crystal & symmetry & system & theory & remark & lowest stable charge [e] \\
\hline
ZnInGaO4 & R3m & Pt on Zn's site & DD-RSH-CAM & a further charge may be stable & 0.00 \\
MgO & Fm-3m & Na on Mg's site & DD-RSH-CAM & a lower state may be missing; a further charge may be stable; this method missed its lab check & -1 \\
2H-WSe2 & P63/mmc & Ti on W's site & r2SCAN+rVV10 with HSE06 band edges & this method missed its lab check & -2 \\
wurtzite AlN & P63mc & interstitial Au & HSE06 & a lower state may be missing; a further charge may be stable; this method missed its lab check & -1 \\
molybdenite (molybdenum(IV) sulfide) & P6$_3$/mmc, hexagonal & tantalum in an interstitial position & r2SCAN+rVV10 with HSE06 band edges & a lower state may be missing; a further charge may be stable & 0.00 \\
Al$_7$BN$_8$ & Cm, monoclinic & substitutional tantalum impurity at the aluminum site, an ordered alloy, on the 4b site with 4 N neighbours at a mean 1.90 Å & DD-RSH-CAM & the carriers may be the host's own; a charge may not be stable; a further charge may be stable & -3 \\
In$_4$AsP$_3$ & P-43m, cubic & titanium in an interstitial position, an ordered alloy & HSE06 & a lower state may be missing; a further charge may be stable; this method missed its lab check & 0.00 \\
h-boron nitride & - & substitutional phosphorus impurity at the nitrogen site & r2SCAN+rVV10 with HSE06 band edges & a charge may not be stable & -2 \\
2H-molybdenum(IV) selenide & - & substitutional yttrium impurity at the molybdenum site & DD-RSH-CAM & a charge may not be stable; this method missed its lab check & -3 \\
monoclinic As2Se3 & P21/c & interstitial F & DD-RSH-CAM & a lower state may be missing; this method missed its lab check & -1 \\
InAl7N8 & Cm & Co on In's site, an ordered alloy & DD-RSH-CAM & this method missed its lab check & -1 \\
cuprite dicopper oxide & - & substitutional nickel impurity at the copper site & HSE06 & a charge may not be stable; this method missed its lab check & -1 \\
B-tantalum(V) oxide & - & substitutional rhenium impurity at the tantalum site & HSE06 & a charge may not be stable & -3 \\
YAl3N4 & Cm & As on Al's site, an ordered alloy, on the 2a site with 4 N neighbours at a mean 1.96 Å & r2SCAN with HSE06 band edges & a charge may not be stable & -3 \\
GaP (gallium monophosphide) & - & substitutional tin impurity at the gallium site & DD-RSH-CAM & a lower state may be missing; a charge may not be stable; a further charge may be stable; this method missed its lab check & -1 \\
HfZrO4 & P21 & Ti on Hf's site, an ordered alloy & DD-RSH-CAM & this method missed its lab check & -2 \\
ZnTe (zinc telluride) & - & substitutional germanium impurity at the zinc site & r2SCAN+rVV10 with HSE06 band edges & a charge may not be stable; a further charge may be stable & -2 \\
3C-SiC & F-43m & interstitial Cr & DD-RSH-CAM & a lower state may be missing; a further charge may be stable; this method missed its lab check & 0.00 \\
tetragonal PbTiO3 & P4mm & interstitial F & HSE06 & a lower state may be missing; this method missed its lab check & -1 \\
zinc-blende CdS & F-43m & H on S's site & DD-RSH-CAM & a charge may not be stable; this method missed its lab check & -1 \\
beta-gallia & C2/m, monoclinic & substitutional rhodium impurity at the gallium site, on the 4i site with 6 O neighbours at a mean 2.00 Å & HSE06 & - & 0.00 \\
polar orthorhombic hafnium dioxide & Pca2$_1$, orthorhombic & argon in an interstitial position & r2SCAN with HSE06 band edges & the carriers may be the host's own; a lower state may be missing & -2 \\
monoclinic zirconium oxide & P2$_1$/c, monoclinic & substitutional platinum impurity at the zirconium site & HSE06 & - & -4 \\
hexagonal lanthanum(III) oxide & P-3m1, trigonal & fluorine in an interstitial position & HSE06 & a lower state may be missing; this method missed its lab check & -1 \\
magnesium aluminium oxide spinel & Fd-3m, cubic & chromium in an interstitial position & HSE06 & a lower state may be missing; this method missed its lab check & -1 \\
beta-Si3N4 & P63/m & interstitial As & DD-RSH-CAM & a lower state may be missing; a further charge may be stable; this method missed its lab check & -3 \\
In$_3$AlAs$_4$ & P-43m, cubic & substitutional chromium impurity at the aluminum site, an ordered alloy & DD-RSH-CAM & this method missed its lab check & -1 \\
α-AlF3 & R-3c & W on Al's site & r2SCAN with HSE06 band edges & - & -2 \\
GeSi3 & P-4m2 & Cu on Ge's site, an ordered alloy & HSE06 & a charge may not be stable; a further charge may be stable; this method missed its lab check & -2 \\
LiNbO3-type lithium metatantalate & - & tungsten in an interstitial position & r2SCAN with HSE06 band edges & a lower state may be missing; a further charge may be stable & 0.00 \\
cubic yttrium(III) oxide & Ia-3, cubic & substitutional copper impurity at the yttrium site, on the 8a site with 6 O neighbours at a mean 2.28 Å & HSE06 & this method missed its lab check & -2 \\
AlAs (aluminium arsenide) & - & substitutional palladium impurity at the aluminum site & r2SCAN with HSE06 band edges & a charge may not be stable & -2 \\